DFT results

r2SCAN ΔSCF on r2SCAN+rVV10 geometries run on clean Pd(111), surface Pd atom (bonded to 9 Pd, and to F of the adsorbate; level with the adsorbate-free surface's top heavy atom; one of 3 alike) beside the adsorbed product of the step WF6 → WF5* + F*, coverage 0.95 per nm² (remark: its lab check passed, but had no case like this; the product may have lower forms) finished: BE(Pd 3d5/2) relative to the Fermi edge with single-line experimental calibration = 334.82 eV, ΔEB(Pd 3d5/2) relative to the substrate line = -0.27 eV, initial-state component of the Pd 3d5/2 binding energy shift with respect to the substrate line = -0.25 eV, core-hole screening contribution to the Pd 3d5/2 BE shift relative to the substrate signal = -0.02 eV
HSE06+rVV10 on r2SCAN+rVV10 geometries run on single Ta adatom on free-standing pristine monolayer 1H-WSe2 under 2% biaxial tensile strain (remark: the same calculation in r2SCAN+rVV10 missed its lab check; the top is a crossing of two electronic states) finished: relative energy of the permeation transition state (reference: isolated atom) = -1.71 eV
PBEsol run on Rh [Fm-3m], kink in the A step (close-packed, with a square microfacet) on the (111) surface, unreconstructed, from the vicinal (659) surface with kinks 9.3 Å apart and terraces 8.8 Å wide, for the Rh atom with 8 neighbours within 3.20 Å finished: outward displacement from the bulk position normal to the vicinal surface = -0.10 Å, average bond length change relative to bulk = -1.2 %, centre of gravity of the occupied d states referenced to the Fermi energy = -2.46 eV
r2SCAN+rVV10 run on α-quartz SiO2(10-10) with 7.6 vicinal silanols per nm², after replacing 2.3 OH per nm² by F, 1.31 nm² cell finished: nbb,broken per simulation cell = 0
rev-vdW-DF2 run on bare Ir(111), band of the Ru-O stretch of O bonded to Ru (one mode per cell) at the reacting site after the step RuO4 → RuO3* + O*, 1.0 nm² cell (remark: such values missed their lab check in r2SCAN+rVV10; the product may have lower forms) finished: harmonic vibrational frequency = 935 cm-1
r2SCAN on HSE06 geometries run on aluminium nitride, point defect Zn_Al, charge 0, spin 1/2, about C3v symmetry, nucleus: N with 4 Al at 1.89 to 1.90 Å, 2.92 Å from the atom with the most spin, mean of 3 alike (remark: in a test radical the isotropic part was over 25% off the all-electron value) finished: ¹⁴N isotropic hyperfine coupling constant = 3.44 MHz, nitrogen-14 anisotropic hyperfine parameter (A∥ − a)/2 = 2.57 MHz
r2SCAN run on corundum (aluminium oxide), F_O–Hf_Al pair, charge -2 finished: Q_Al (Bader, single atom at r = 1.9 Å from the defect centre) = 2.00 e, Q_Al (Bader, single atom at r = 2.2 Å from the defect centre) = 2.29 e, Q_O (Bader, single atom at r = 2.3 Å from the defect centre) = -1.59 e, Q_Al (Bader, single atom at r = 2.5 Å from the defect centre) = 2.02 e, Q_O (Bader, single atom at r = 2.5 Å from the defect centre) = -1.62 e, Q_O (Bader, single atom at r = 2.6 Å from the defect centre) = -1.62 e
r2SCAN with half a core hole run on amorphous ternary oxide containing gallium and zinc in a mole ratio of 1 to 2, O atom (of a hydroxyl; neighbours Ga at 1.89 Å (which has 4 O), Zn at 2.03 Å (4 O); H at 0.999 Å; 1.0 Å from the defect) at interstitial H (charge +1; as a hydroxyl; nearest metals Ga at 2.4 Å, Zn at 2.4 Å, Zn at 2.5 Å, Zn at 2.9 Å and Zn at 3.0 Å) (remark: such values missed their lab check; a learned potential made the glass; includes a lasting rearrangement of the glass) finished: O K-edge XANES onset shift (same atom, with defect minus without) = 1.28 eV, ΔE_centroid (O K-edge XAS, relative to the same atom without the defect) = 1.58 eV
LAK on r2SCAN geometries run on amorphous Ga-Zn oxide (Ga:Zn = 1:1), O atom (bonded to 2 Ga and 1 Zn at 1.81 to 1.94 Å), defect-free, quenched sample 3 (remark: such values missed their lab check; a learned potential made the glass) finished: C_Q (e²qQ/h) of ¹⁷O = -4.27 MHz
RPBE on r2SCAN+rVV10 geometries run on Pca2_1 Hf0.5Zr0.5O2(111) ferroelectric capacitor with Rh(111) electrodes under short-circuit boundary conditions, 6 cation planes thick, ordered alloy, fcc Rh strained to fit the film, abrupt single-domain model, polarization counted from cubic fluorite, with 1/2 O removed and 1/2 N added for each outermost cation at its top interface, at the bottom electrode (remark: the same calculation in r2SCAN+rVV10 missed its lab check; includes any change in the interface's bonding) finished: n-type Schottky barrier for P away from the electrode relative to P toward it = -0.16 eV
HSE06 run on zircon-type ZrSiO4, P_Si–V_O pair, charge 0, spin 1/2, about Cs symmetry, nucleus: Zr with 7 O at 2.12 to 2.28 Å, 3.67 Å from the atom with the most spin (remark: hardly checked against measurements for such a metal; much of the isotropic part may be the PAW potential's error; the isotropic part is numerically unsure by about 3 MHz; the orbital term is left out, and may be large; the isotropic part lacks core polarization) finished: A(⁹¹Zr) principal value (smallest in magnitude) = 3.27 MHz, zirconium-91 principal hyperfine coupling (intermediate in magnitude) = -5.98 MHz, ⁹¹Zr hyperfine interaction tensor eigenvalue of greatest magnitude = 16.7 MHz
RPBE on r2SCAN geometries run on tungsten hemicarbide [P-31m], Ta diffusion via vacancies, on W's site, paired with a vacancy of W (remark: not checked against measurements) finished: solute–vacancy binding energy (positive = attractive) = 0.05 eV
PBEsol on HSE06 geometries run on tetragonal strontium titanium oxide [I4/mcm], point defect Ru_Ti, charge +2, spin 1, about C1 symmetry, nucleus: Ti with 6 O at 1.88 to 2.01 Å, 3.93 Å from the atom with the most spin (remark: not checked against measurements; some of the distortion may be the host's own) finished: quadrupole coupling constant eQV_zz/h for titanium-47 = 9.16 MHz
HSE06 (relaxed in HSE06) run on V_O containing one H in amorphous In_3Al_1Zn_2O_x (remark: a learned potential made the glass; not checked against measurements; leaves out levels buried in the valence band; some of its traps are shallow in r2SCAN, and may ionise in a larger cell) finished: standard deviation over sites of the occupied Kohn-Sham defect level, charge -1 = 0.21 eV
rev-vdW-DF2//r2SCAN+rVV10 run on clean InN(0001)-2×2 with In adatoms, reaction NH3(g) → NH2* + H* (dissociative adsorption; NH2 goes to the In rest atom and H to the In adatom) at an adatom and the nearest rest atom (bare In and bare In), 1.30 nm² cell (remark: r2SCAN+rVV10 missed its lab check on barriers; the path was followed in a higher electronic state) finished: activation energy from the adsorbed state = 1.41 eV
r2SCAN+rVV10 run on bulk InF3 crystal [R-3c], etch reaction InF3(s) + THF(g) → InF3(THF)(g) finished: overall reaction energy per removed atom = 2.26 eV
transition-state theory on RPBE with r2SCAN+rVV10's prefactor run on Hf_1 on Al(100) (remark: the same calculation in r2SCAN+rVV10 missed its lab check on barriers; the prefactor is assumed, and may be tenfold off; only a scale, as the barrier is under 3 kT) finished: surface exchange rate per path for the adatom at 400 °C = 2e+11 s⁻¹
LC-ωPBE-D3(BJ)/SMD//B3LYP-D4 run on rupture of the Si-N bond of Si(NH2)2F-N(SiH3)2 (cluster model of silicon nitride) in aqueous solution by the anion HO2⁻ with its O-O bond kept, 3 further explicit waters, etchant at 1 mol/L, associative path (remark: this method missed its lab check) finished: G(reactant complex) − G(separated reactants) at 25 °C = 16.0 kJ mol⁻¹, ΔG‡(TS1) vs. separated reactants (Si–O formation + H transfer, 25 °C) = 38.8 kJ mol⁻¹, Gibbs free energy of the first intermediate (adduct) relative to the separated reactants at 25 °C = -8.2 kJ mol⁻¹, TS2 free energy referenced to the free reactants (H-transfer step, T = 25 °C) = 1.0 kJ mol⁻¹, ΔG(separated reactants → adduct Int2) at 25 °C = -7.6 kJ mol⁻¹, TS3 free energy relative to infinitely separated reactants (Si–O bond-forming step with 2 H transfers, T = 25 °C) = 36.0 kJ mol⁻¹
r2SCAN on r2SCAN+rVV10 geometries run on hydroxylated m-ZrO2(-111) at a bridging OH coverage of 4.5 nm⁻², intact adsorbed NH3, coverage 0.75 per nm² (remark: a bond of the surface opens) finished: adsorbate-induced VL shift vs. the surface before adsorption = -0.24 eV
HSE06 on r2SCAN geometries run on amorphous ternary oxide containing indium and zinc in a mole ratio of 5 to 1, O atom (bonded to 3 In and 1 Zn; 3.83 Å from the defect) at interstitial H (charge +1; as a hydroxyl; nearest metals In at 2.5 Å, In at 2.6 Å, In at 2.7 Å, In at 2.8 Å and In at 3.2 Å) (remark: such values missed their lab check; a learned potential made the glass) finished: C_Q (e²qQ/h) of ¹⁷O = 2.99 MHz
r2SCAN on HSE06 geometries run on HfSiO4 [I41/amd], B on Si's site next to Si on Hf's site, charge 0, spin 1/2, about C1 symmetry, nucleus: Si with 5 O at 1.68 to 1.86 Å, part of the defect, 1.68 Å from the atom with the most spin (remark: a lower, rearranged state exists) finished: site spin magnetisation (Voronoi-cell integration) = -0.007 electrons
HSE06 on r2SCAN geometries run on amorphous In-Zn oxide (In:Zn = 1:5), O atom (bonded to 4 Zn; 2.86 Å from the defect) at an O vacancy holding one H (charge +1; as H on metal; the missing O was bonded to 2 In and 2 Zn; nearest metals Zn at 2.0 Å, In at 2.2 Å, Zn at 2.3 Å, In at 2.4 Å and In at 2.8 Å) (remark: such values missed their lab check; a learned potential made the glass; the sign means little, as η is near 1) finished: C_Q (e²qQ/h) of ¹⁷O = -2.32 MHz
r2SCAN run on amorphous Ga-Zn oxide (Ga:Zn = 2:1), O atom (bonded to 2 Ga and 2 Zn; to 2 Ga and 1 Zn without the defect; 2.59 Å from the defect) at an O vacancy (charge 0; the missing O was bonded to 2 Ga and 1 Zn; nearest metals Ga at 1.4 Å, Ga at 1.6 Å, Zn at 2.4 Å, Ga at 3.1 Å and Ga at 3.3 Å) (remark: such values missed their lab check; a learned potential made the glass) finished: C_Q (e²qQ/h) of ¹⁷O = -4.04 MHz, EFG asymmetry parameter η = 0.29
r2SCAN-D4//ωB97X-D3(BJ) run on gas-phase oxidative addition Cu(hfac) + HI → CuH(hfac)I, hfac: hexafluoroacetylacetonate (remark: the same calculation in ωB97M-V missed its lab check on transition metals' reaction enthalpies; a species has a lower, rearranged form; a species is a high-lying triplet, not what would really form) finished: ΔH of reaction at 298 K = 55.4 kJ mol⁻¹
TASK run on C_O near the a-Al2O3/a-InGaZnO4 interface, 6.9 Å into the amorphous InGaZnO4 from interface 1 (remark: one site in one model; shallow levels aren't counted; includes a wider rearrangement of the stack) finished: equilibrium charge state for EF = E_VBM of a-InGaZnO4 = 6 e, q at EF = E_CBM of amorphous InGaZnO4 = 4 e
r2SCAN on r2SCAN+rVV10 geometries run on hydrogenated amorphous silicon carbide (a-SiC:H, 42 at.% H, Si40C44H60 cell), reaction Si-C + HCl → Si-Cl + H-C of one molecule with one Si-C bond, at one 1.88 Å bond picked for a low transition state, with the attacked Si bonded to 3 C and 1 Si, and the leaving C to 2 H and 2 Si at angles of 111°, 111° and 112° to the bond (remark: barely checked against measurements; the glass is a bond-switching model; probably about 0.2 eV too low, to judge by coupled cluster on molecules) finished: TS energy (relative to the isolated molecule and bare glass) = 0.98 eV, barrier height from the molecule's lowest-energy configuration adjacent to the bond = 1.04 eV
RPBE on r2SCAN geometries run on Y atom inserted into amorphous Ni50Ta50, relaxed from the largest voids, mean over sites (remark: not checked against measurements; a learned potential made the glass) finished: dissolution energy relative to bulk Y = 1.49 eV
HSE06 on r2SCAN geometries run on amorphous In-Ga-Zn oxide (In:Ga:Zn = 1:3:2), In atom (with a share of the trapped electrons; neighbours O at 2.10, 2.21, 2.23 and 2.56 Å; nearest metal Zn at 2.57 Å; 2.73 Å from the defect) at interstitial H (charge -1; as a hydroxyl; nearest metals Zn at 2.4 Å, Zn at 2.4 Å, Zn at 2.4 Å, Ga at 2.6 Å and In at 2.7 Å) (remark: such values missed their lab check, which had only other elements; a learned potential made the glass; metals trap two of the electrons, and in HSE06 such forms are almost never as stable as charge +1; includes a lasting rearrangement of the glass) finished: QCC C_Q for In-115 = -451 MHz, EFG asymmetry parameter η = 0.17
rev-vdW-DF2 run on decomposition of Ni(CH2CHCH2)2* to Ni(CH2CHCH2)(CH2CHCH)* + H* on the Al/Ni termination of NiAl(110) in the presence of preadsorbed aluminum (12.8 atoms/nm²), 0.94 nm² cell (remark: this method missed its lab check on clean surfaces' barriers; the surface itself rearranges; it binds differently on the clean surface) finished: transition-state energy relative to that on the clean surface, both referenced to the gas phase = -0.70 eV
B3LYP-D4/C-PCM run on fifth transition state in the aqueous cleavage of the Si-H bond of SiH(NH2)2-H (a cluster model of hydrogen-rich nitride or polysilazane) by water, 3 further explicit waters, in pure water, associative path; at this point: Si-H breaks finished: Si–H_LG distance (LG: leaving group) = 2.356 Å, magnitude of the imaginary frequency ν‡ = 413 cm-1
r2SCAN run on monoclinic hafnium dioxide, Sc_Hf–Li_i pair, charge 0, atom: O with 2 Hf at 2.05 to 2.12 Å, 1 Li at 2.09 Å and 1 Sc at 2.12 Å, 2.1 Å from the defect finished: ground-state Bader charge of O = -1.33 e, O Bader charge variation ΔQ with respect to the perfect lattice = -0.04 e
harmonic transition-state theory on optB88-vdW//rev-vdW-DF2 run on reaction MoHCp(CO)3* → MoCp(CO)3* + H* on Mo(110) precovered with 9.1 CO per nm², 1.75 nm² cell (remark: the same calculation in rev-vdW-DF2 missed its lab check on clean surfaces' barriers; may be too fast, as any rise to the separated fragments isn't counted) finished: log10 kf(200 °C) in s⁻¹ = 12.8, log10 kf(300 °C) in s⁻¹ = 12.8, log10 kf(400 °C) in s⁻¹ = 12.9